Computed values

At the DFT (r2SCAN) level, V_O + H near the interface of a-Al₂O₃ on a-InGaZnO₄ (0.7 Å into the amorphous InGaZnO4 from interface 2) (remark: one site in one model; the passivant doesn't stay bonded at the defect; this method missed its lab check) shows a relaxed O-H bond length, charge +3 of 0.969 Å, a harmonic O-H stretch wavenumber, charge state +3 of 3694 1/cm, an anharmonic ν̃(O–H) stretch, charge state +3 of 3514 1/cm, an O-D stretch frequency in the harmonic approximation, charge state +3 of 2689 1/cm and a ν_anh(O-D), charge +3 of 2593 1/cm.

At the LAK ΔSCF on r²SCAN geometries level, an O atom (neighbours Zn at 1.91 Å (which has 4 O), Zn at 1.93 Å (4 O), Zn at 2.02 Å (3 O), Zn at 2.14 Å (3 O); 2.83 Å from the defect) at an O vacancy (charge 0; the missing O was bonded to 4 Zn; nearest metals Zn at 1.7 Å, Zn at 1.9 Å, Zn at 1.9 Å, Zn at 3.0 Å and In at 3.4 Å) in amorphous In-Ga-Zn-O (In:Ga:Zn = 1:1:4) (remark: not checked against measurements; a learned potential made the glass) shows a XPS chemical shift ΔEb of the O 1s level relative to its mean in the defect-free film of -0.50 eV.

At the hybrid DFT (HSE06) level, a silicon–carbon divacancy (Vac_Si–Vac_C) in 4H-SiC (space group P6₃mc) (4H polytype, charge -1, spin 1/2, on the quasi-cubic site of C and the quasi-cubic site of Si, about Cs symmetry, nucleus: C with 3 Si at 1.82 to 1.84 Å, with the most spin) shows an isotropic HFCC for ¹³C of 117 MHz, a b(¹³C) (where A∥ = a + 2b) of 54.7 MHz, a Voronoi spin population of the atom of 0.631 electrons, a Ns↑ − Ns↓ in the atom's PAW sphere of 0.027 electrons and a p-orbital spin population in the atom's PAW sphere of 0.312 electrons.

According to DFT (PBEsol), an SnS-type monolayer of SnS (at +2% strain along the zigzag axis with the other axis held, relaxed from a polar start) (remark: not checked against measurements; another form is lower than the polar one) has a σAC (2D stress along armchair, positive for tension) of 0.38 N/m and a stress along the zig-zag direction (2D, positive for tension) of 0.87 N/m.

According to r²SCAN-D4//ωB97X-D3(BJ), the gas-phase DI channel e⁻ + MoHF₃ → 2e⁻ + MoF₃⁺ + H (remark: not checked against measurements) has a thermodynamic energy threshold E_thr at 0 K of 11.84 eV.

At the HSE06 (partly with r²SCAN force constants) + T-matrix and Boltzmann transport level, a Ca-for-Si substitution (Ca_Si) in β-Si₃N₄ (space group P6₃/m) (charge -2, no free-carrier scattering, 1e20 defects/cm³, averaged over directions) (remark: the same calculation in r2SCAN missed its lab check on dopants that give free carriers; the defect's scattering is probably a little low; this method makes the pure crystal's conductivity far too high) shows an additional thermal resistivity at room temperature of 13 m K/kW.

At the ωB97X-D3(BJ) level, gaseous InMe2(CH2tBu) (name: dimethyl(neopentyl)indium) shows a center-to-ligand d_min(In–C) of 2.155 Å, a longest In–C distance from the central atom to a ligand of 2.160 Å, a smallest angle subtended at indium by two bonded carbon atoms of 117 deg and a largest C–In–C bond angle of 124 deg.

According to HSE06 on r²SCAN+rVV10 geometries, HfO₂:Ce (Pca2₁, Ce on 6.25% of cation sites) ((001) film at -1% biaxial strain, one quasi-random Hf30Ce2O64 cell, uniform polarization reversal with oxygen crossing the cation planes, through Pbcm) (remark: not checked against measurements) has an activation barrier for ferroelectric switching of 182.0 meV per formula unit.